Computed values

When GeIBr (space group P-3m1, #164) is calculated with HSE06+D3, the formation energy is -0.43 eV/atom. When SrCu3Ge4O12 (space group Im-3, #204) is calculated with r2SCAN+U, the formation energy is -1.72 eV/atom. When Pr3Cu4Si4 (space group Immm) is calculated with r²SCAN, the formation energy is -0.57 eV/atom. When Na4Cd3In (space group P-4m2) is calculated with r²SCAN, the formation energy is -0.16 eV/atom. We ran r²SCAN on ZrNb2C2 (space group Immm, #71) and found that its formation energy is -0.74 eV/atom. When Ca2Ni3O8 (space group C2/m, #12) is calculated with r2SCAN+rVV10, the formation energy is -1.75 eV/atom. We ran r2SCAN+rVV10 on Cs2Ti4O9 (space group C2/m, #12) and found that its formation energy is -3.15 eV/atom. When TiTa6Mo5 (space group P4/mmm, #123) is calculated with r2SCAN+rVV10, the formation energy is -0.14 eV/atom. When Cs2BeO2 (space group P21/c, #14) is calculated with r²SCAN, the formation energy is -1.96 eV/atom. When Ga2Te3 (space group Cc, #9) is calculated with PBEsol, the formation energy is -0.27 eV/atom. As measured, Ga2Te3 (α, F-43m) has a formation enthalpy of -239 kJ/mol, or -0.495 eV/atom. When Ba2YTaO6 (space group I4/m, #87) is calculated with r²SCAN, the formation energy is -3.48 eV/atom. We ran r2SCANh on CaTi2SnO6 (space group Amm2, #38) and found that its formation energy is -2.99 eV/atom. We ran r²SCAN on Sc3Sb2Te (space group I4/mmm) and found that its formation energy is -1.20 eV/atom. We ran r²SCAN on GdRuSb2 (space group P4/nmm) and found that its formation energy is -0.71 eV/atom. We ran r²SCAN on BaAuP (space group P63/mmc) and found that its formation energy is -1.04 eV/atom. When Hg2GeTe4 (space group I-4) is calculated with r2SCAN+D4, the formation energy is -0.14 eV/atom. We ran PBEsol on RbNi4As3 (space group P4/mmm, #123) and found that its formation energy is -0.33 eV/atom. When Ti3Se4 (space group C2/m, #12) is calculated with r²SCAN, the formation energy is -1.36 eV/atom. When FeB4 (space group Pnnm) is calculated with r²SCAN, the formation energy is -0.09 eV/atom. We ran r²SCAN on SrBi3O7 (space group Pnma, #62) and found that its formation energy is -1.40 eV/atom. We ran PBEsol on RuSn2 (space group I4/mcm, #140) and found that its formation energy is -0.17 eV/atom. When Er2GaSe (space group Cmcm, #63) is calculated with r2SCAN+rVV10, the formation energy is -1.44 eV/atom. When Ra2Ta5O9 (space group P4/mmm, #123) is calculated with r²SCAN, the formation energy is -2.77 eV/atom. We ran r²SCAN on ordered Mg0.5Cd0.5Se (space group I-42d, #122) and found that its formation energy is -1.11 eV/atom.